r²SCAN+rVV10 gives a neutral indium vacancy (site 2 of 2) in monoclinic yttrium scandium indium nitride Y3Sc3In2N8 in P2/m, No. 10 (calculated in a cell of 32 atoms) a total spin magnetic moment of the cell of 2.996 Bohr magnetons and a largest single-site spin moment (m_max) of 0.381 Bohr magnetons.
GGA-PBEsol predicts that rhombohedral intermetallic Pt3Ni4 in R-3m, No. 166 has an a of 2.644 Å and a c of 44.19 Å.
rev-vdW-DF2 gives monoclinic In2Ga2Te5S in Cm, No. 8 a median of the optical transition energies of 2.800 eV and a formation energy referenced to the Cmc21 phases of InGaS3 and InGaTe3 of 37.66 meV atom⁻¹.
optPBE-vdW predicts that a sheet of ilmenite-type SnTiO3 in R-3 (1 layer) has a cleaving energy of 0.21 J m-2.
HSE12s gives the (110) surface of Zr2Al3 in P4/m (18.7 Å film) a calculated band gap of 0.00 eV.
DSH predicts that triclinic Mg3Nb2O7F in P1, No. 1 (small pair separation) has a calculated largest energy gap near the Fermi level of 3.333 eV, a calculated highest occupied to lowest unoccupied eigenvalue gap of 3.253 eV, a total spin magnetic moment of the cell of 2 Bohr magnetons and a largest single-site spin moment (m_max) of 0.474 Bohr magnetons.
r²SCAN gives an oxygen-on-fluorine substitution (site 1 of 3) in monoclinic calcium palladium fluoride CaPdF5 in C2/c, No. 15 (5% O doping) an a of 8.919 Å, a b of 6.515 Å and a c of 7.668 Å.
HISS gives a thin (110)-oriented layer of intermetallic RhCo (~9 Å thick ({100} of the parent cubic lattice)) a total magnetic moment per atom of 1.76 μB/atom.
HSE predicts that tetragonal intermetallic Ir2Pt in I4/mmm, No. 139 has a density of states within about 0.4 eV of the Fermi energy of 0.886 states/eV per atom.
HSE gives a magnesium-on-molybdenum substitution (site 1 of 2) in trigonal molybdenum mononitride in P31c, No. 159 (1-in-24 replacement) (remark: doubtful: the cells may differ in a second way, such as a distortion that only some of them made, so their differences needn't come from the stated change) a density of states within about 0.4 eV of the Fermi energy of 0.268 states/eV per atom.
LDA gives tetragonal Ca4Mg4SiGe3 in I4mm, No. 107 (remark: doubtful: it includes the strain energy of another functional's geometry) a formation energy of -0.60 eV/atom.
r²SCAN+D3(BJ)+SOC predicts that a fluorine-on-carbon substitution (next to 2 Hf and 4 Ta) in tetragonal tetratantalum hafnium pentacarbide in I4/m, No. 87 (1-in-15 replacement) has a density of states within about 0.4 eV of the Fermi energy of 0.311 states/eV per atom.
r²SCAN predicts that a neutral iridium vacancy (next to 2 Co and 10 Ir) in orthorhombic intermetallic Ir3Co in Pmmm, No. 47 (calculated in a cell of 32 atoms) has an average nearest-neighbor outward relaxation at the defect site of -0.031 Å and a largest displacement of a host atom of 0.059 Å.
GGA-PBEsol predicts that Nb substituting for Hf in NaBiHf2O6 in C2/m (1 in 6) has a total spin magnetic moment of the cell of 1 Bohr magnetons.
MGGAC gives tetragonal intermetallic Mg3La4Y in P4/mmm, No. 123 a density of states within about 0.2 eV of the Fermi energy of 1.121 states/eV per atom.
GGA-PBEsol gives a neutral Ge vacancy in SrRhGe2Si in I4mm (25-atom cell, from the pure elements) an E_form of 2.07 eV.
HSE12s gives the (110) surface of Zr5Ru4Ni in P4/mmm (4.5 Å film) a work function φ of 3.91 eV.
PET-OMat-S (machine-learned potential) predicts that a neutral gallium-on-phosphorus antisite defect (site 2 of 2) in orthorhombic GaAl6P4As3 in Imm2, No. 44 (28-atom supercell, elemental reference states) has an E_form of 3.29 eV.
r²SCAN predicts that As substituting for Si (next to 4 C) in Si2C in I-4m2 (1 in 20) has an a of 3.318 Å, a c of 14.38 Å, an average distance from the dopant site to its 4 nearest neighbors of 2.015 Å and a change in cell volume per atom of 1.209 %.
HSE gives rhombohedral sodium silver chloride Na4AgCl5 in R-3m, No. 166 an average electron effective mass of 0.45 m_0.
r²SCAN+SOC predicts that MoBr2Cl2 in C2/m has a calculated band gap of 0.00 eV.
GGA-PBEsol predicts that an aluminum-on-boron substitution in cubic manganese cobalt boride Mn2Co21B6 in Fm-3m, No. 225 (1-in-6 replacement) has a substitution energy of 2.52 eV.
HSE predicts that MgPbSSe in P-6m2 has a calculated band gap of 1.21 eV.
r²SCAN gives a neutral yttrium vacancy (next to 3 Al, 1 Ga and 7 Y) in triclinic intermetallic Y8GaAl2 in P-1, No. 2 (calculated in a cell of 33 atoms) an average nearest-neighbor outward relaxation at the defect site of -0.196 Å and a largest displacement of a host atom of 0.836 Å.